DFT results

1. Rb$_2$N$_2$Te in C2/c: r2SCAN+rVV10 shifted to the HSE06 gap refractive index at 589 nm (along b) 2.26, refractive index at 589 nm (at 35° from a) 2.26, refractive index at 589 nm (at 54° from c) 2.27
2. KYSiS$_4$ in P2$_1$: r2SCAN shifted to the HSE06 gap refractive index at 589 nm (nearly perpendicular to the ab plane) 2.15, refractive index at 589 nm (along b) 2.19, refractive index at 589 nm (at 4° from a) 2.25
3. Cr3H9S2O15 in P1: r2SCAN+U+rVV10 shifted to the HSE06 gap refractive index at 589 nm (at 26° from c) 1.73, refractive index at 589 nm (nearly perpendicular to the ac plane) 1.75, refractive index at 589 nm (at 53° from a) 1.76
4. Co$_2$IO$_6$ in P2/m: r2SCAN+U shifted to the HSE06 gap refractive index at 589 nm (along b) 2.00, refractive index at 589 nm (at 7° from a) 2.49, refractive index at 589 nm (nearly perpendicular to the ab plane) 2.92
5. SrLaCuTe$_2$S in Cmcm: r2SCAN+rVV10 shifted to the HSE06 gap refractive index at 589 nm (along a) 3.21, refractive index at 589 nm (along b) 3.37, refractive index at 589 nm (along c) 3.13
6. CsLiTiBr$_6$ in P312: r2SCAN+rVV10 shifted to the HSE06 gap refractive index at 589 nm (across c) 2.10, refractive index at 589 nm (along c) 2.02
7. CsLiGd$_2$O$_4$ in Cmcm: r2SCAN shifted to the HSE06 gap refractive index at 589 nm (along a) 1.98, refractive index at 589 nm (along b) 1.95, refractive index at 589 nm (along c) 1.96
8. C$_{17}$H$_{13}$AgClN$_3$S in P$\bar{1}$: r2SCAN+rVV10 shifted to the HSE06 gap refractive index at 589 nm (at 47° from b) 1.70, refractive index at 589 nm (at 40° from a) 1.96, refractive index at 589 nm (at 46° from b) 2.15
9. Ba$_3$Ir$_2$NbO$_9$ in P6$_3$/mmc: r2SCAN shifted to the HSE06 gap refractive index at 589 nm (across c) 2.40, refractive index at 589 nm (along c) 3.13
10. CsBa$_2$PuO$_6$ in P2$_1$/c: r2SCAN shifted to the HSE06 gap refractive index at 589 nm (at 21° from c) 2.08, refractive index at 589 nm (along b) 2.08, refractive index at 589 nm (at 12° from a) 2.11
11. C$_{14}$H$_{16}$N$_{14}$Zn in C2/m: r2SCAN+rVV10 shifted to the HSE06 gap refractive index at 589 nm (along b) 1.67, refractive index at 589 nm (at 5° from c) 1.71, refractive index at 589 nm (nearly perpendicular to the bc plane) 1.83
12. RbIn$_2$CrF$_6$ in Pnnm: r2SCAN+U shifted to the HSE06 gap refractive index at 589 nm (along a) 1.76, refractive index at 589 nm (along b) 1.79, refractive index at 589 nm (along c) 1.80
13. CaLa$_2$Te$_4$ in P2/m: r2SCAN+rVV10 shifted to the HSE06 gap refractive index at 589 nm (at 53° from c) 3.15, refractive index at 589 nm (along b) 3.23, refractive index at 589 nm (at 34° from a) 3.64
14. RaIn2Po4 in I422: r2SCAN shifted to the HSE06 gap + spin-orbit coupling refractive index at 589 nm (across c) 2.99, refractive index at 589 nm (along c) 3.34
15. ScTaS$_4$ in C2/m: r2SCAN+rVV10 shifted to the HSE06 gap refractive index at 589 nm (at 58° from a) 3.42, refractive index at 589 nm (along b) 4.55, refractive index at 589 nm (at 30° from c) 4.49
16. BaLaBiO$_4$ in Imma: r2SCAN shifted to the HSE06 gap + spin-orbit coupling refractive index at 589 nm (along a) 2.28, refractive index at 589 nm (along b) 2.22, refractive index at 589 nm (along c) 2.25
17. Cl<sub>2</sub>H<sub>2</sub>Mn in C2/m: r2SCAN+U+rVV10 shifted to the HSE06 gap refractive index at 589 nm (at 7° from c) 1.64, refractive index at 589 nm (along b) 1.68, refractive index at 589 nm (nearly perpendicular to the bc plane) 1.71
18. CsLaSe<sub>4</sub>Si in P2<sub>1</sub>: r2SCAN+rVV10 shifted to the HSE06 gap refractive index at 589 nm (at 31° from c) 2.35, refractive index at 589 nm (along b) 2.43, refractive index at 589 nm (at 11° from a) 2.47
19. LiPdCl4 in P-1: r2SCAN+rVV10 shifted to the HSE06 gap refractive index at 589 nm (at 27° from c) 2.51, refractive index at 589 nm (at 41° from b) 2.67, refractive index at 589 nm (at 14° from a) 4.41
20. C$_7$H$_3$Cl$_2$NO$_4$ in P$\bar{1}$: r2SCAN+rVV10 shifted to the HSE06 gap refractive index at 589 nm (at 42° from a) 1.56, refractive index at 589 nm (at 35° from b) 1.94, refractive index at 589 nm (at 39° from c) 2.05
21. Mg$_2$MnNb$_2$O$_8$ in C2/c: r2SCAN+U shifted to the HSE06 gap refractive index at 589 nm (along b) 2.10, refractive index at 589 nm (at 37° from c) 2.12, refractive index at 589 nm (at 37° from a) 2.18
22. InGaI$_2$ in R$\bar{3}$m: r2SCAN+rVV10 shifted to the HSE06 gap refractive index at 589 nm (across c) 3.29, refractive index at 589 nm (along c) 3.35
23. BaGaIrO6 in P312: r2SCAN shifted to the HSE06 gap refractive index at 589 nm (across c) 2.77, refractive index at 589 nm (along c) 2.63
24. K$_2$Pd(SO$_4$)$_2$ in P$\bar{1}$: r2SCAN shifted to the HSE06 gap refractive index at 589 nm (at 22° from c) 1.54, refractive index at 589 nm (at 27° from b) 1.68, refractive index at 589 nm (at 22° from a) 1.72